Computed values

[r2SCAN+rVV10] rutile IrO2(100) on a cubic GaN(110) substrate (remark: this method failed a lab check: work of separation): work per unit area to separate the interface into two free surfaces = 4.62 J/m²
[HSE06 with spin–orbit coupling] In0.8125Ga0.1875As/In0.5625Al0.4375As heterostructure, pseudomorphic on In0.5625Al0.4375As(001): electron barrier from In0.8125Ga0.1875As into In0.5625Al0.4375As = 0.550 eV, hole barrier from In0.8125Ga0.1875As into In0.5625Al0.4375As = 0.313 eV, computed bandgap of In0.8125Ga0.1875As = 0.423 eV, computed bandgap of In0.5625Al0.4375As = 1.29 eV
[r2SCAN+rVV10] cubic NaCl(100) on a rock-salt LiH(100) substrate, lattice match 2: work per unit area to separate the interface into two free surfaces = 0.239 J/m², closest atomic contact across the interface = 2.45 Å, interface dipole = 0.104 eV
[r2SCAN+rVV10 with HSE06 band edges] monolayer HfSe2 on NbS2 (remark: this method failed a lab check: a barrier's change between two contacts, against spectra): ΦBn = 1.16 eV, ΦBp = -0.0214 eV
[r2SCAN+rVV10 with HSE06 band edges] rock-salt MgO(100)/tetragonal HgCdTe2(001) [zincblende (100)]: hole barrier from MgO into HgCdTe2 = -1.23 eV, electron barrier from HgCdTe2 into MgO = 5.03 eV
[r2SCAN+rVV10] Pnma MoO3(100) on F-43m GaN(110): work per unit area to separate the interface into two free surfaces = 0.326 J/m², closest atomic contact across the interface = 2.07 Å, interface dipole = 0.561 eV
[r2SCAN+rVV10] cubic LuPd(100) on a cubic LiBr(100) substrate: closest atomic contact across the interface = 2.80 Å, interface dipole = 0.933 eV
[r2SCAN+rVV10] ferroelectric orthorhombic ZrO2(100) on a cubic MnS(100) substrate: work per unit area to separate the interface into two free surfaces = 1.55 J/m², closest atomic contact across the interface = 2.02 Å, interface dipole = 0.401 eV
[r2SCAN+rVV10 with HSE06 band edges] cubic Ba2MgWO6(111)/trigonal HfS2(0001): hole barrier from Ba2MgWO6 into HfS2 = 0.897 eV, electron barrier from HfS2 into Ba2MgWO6 = 3.34 eV
[r2SCAN+rVV10 with HSE06 band edges] R-3c IrF3(01-12) on R-3m CdCN2(01-12): hole barrier from IrF3 into CdCN2 = 0.305 eV, electron barrier from CdCN2 into IrF3 = -0.0628 eV
[r2SCAN+rVV10 with HSE06 band edges] hexagonal GaN(10-10)/cubic BeS(110): hole barrier from GaN into BeS = -0.519 eV, electron barrier from BeS into GaN = -1.40 eV
[r2SCAN+rVV10] hexagonal BeO(10-10) on an orthorhombic ZnGeN2(120) substrate, lattice match 2: work per unit area to separate the interface into two free surfaces = 1.11 J/m², closest atomic contact across the interface = 1.75 Å, interface dipole = -0.643 eV
[r2SCAN+rVV10] Im-3m K(110) on Pm-3m NdCd(100), fit 4: work per unit area to separate the interface into two free surfaces = 0.820 J/m², closest atomic contact across the interface = 3.36 Å, ΔΦ (K relative to NdCd) = -1.63 eV
[r2SCAN with HSE06 band edges] PdGe on Si(111): ΦBn = 0.619 eV, ΦBp = 0.500 eV
[r2SCAN+rVV10 with HSE06 band edges] orthorhombic Ca2Sn(001)/tetragonal BaO2(001): hole barrier from Ca2Sn into BaO2 = 2.77 eV, electron barrier from BaO2 into Ca2Sn = -0.706 eV
[r2SCAN+rVV10 with HSE06 band edges] hexagonal Mg(10-10) deposited on orthorhombic AlGaN2(110) [wurtzite (10-10)], lattice match 2 (remark: this method failed a lab check: a barrier's change between two metals on one substrate): ΦBn = 1.96 eV, ΦBp = 2.43 eV
[r2SCAN+rVV10 with HSE06 band edges] Fm-3m Na2S(111) on F-43m GaP(111)B: hole barrier from Na2S into GaP = -1.04 eV, electron barrier from GaP into Na2S = 0.331 eV
[DFT-r2SCAN] zirconium phosphide (Zr3P) (No. 82): V/N = 19.8 Å³/atom
[DFT-r2SCAN] Zn4Mg4TeSe5S2 (No. 121): ΔEf = -1.15 eV/atom
[r2SCAN+rVV10] fcc Au(100) on a zinc-blende AlSb(100) substrate, lattice match 4: closest atomic contact across the interface = 2.44 Å, interface dipole = -0.110 eV
[HSE06 with spin–orbit coupling] In0.1875Ga0.8125As0.25Sb0.75/In0.0625Al0.75Ga0.1875As0.125Sb0.875 heterostructure, pseudomorphic on GaSb(001): electron barrier from In0.1875Ga0.8125As0.25Sb0.75 into In0.0625Al0.75Ga0.1875As0.125Sb0.875 = 0.828 eV, hole barrier from In0.1875Ga0.8125As0.25Sb0.75 into In0.0625Al0.75Ga0.1875As0.125Sb0.875 = 0.296 eV, computed bandgap of In0.1875Ga0.8125As0.25Sb0.75 = 0.313 eV, computed bandgap of In0.0625Al0.75Ga0.1875As0.125Sb0.875 = 1.44 eV
[r2SCAN+rVV10] cubic ZrIr3(110) on a hexagonal Cd(10-10) substrate: work per unit area to separate the interface into two free surfaces = 3.32 J/m², closest atomic contact across the interface = 2.69 Å, ΔΦ (ZrIr3 relative to Cd) = 0.709 eV
[r2SCAN+rVV10 with HSE06 band edges] Fm-3m Ag(100) on Fm-3m BaO(100) (remark: this method failed a lab check: a barrier's change between two metals on one substrate): ΦBn = 1.45 eV, ΦBp = 1.77 eV
[r2SCAN+rVV10 with HSE06 band edges] body-centered tetragonal In(001) deposited on rock-salt MgO(100) (remark: this method failed a lab check: a barrier's change between two metals on one substrate): ΦBn = 3.74 eV, ΦBp = 2.96 eV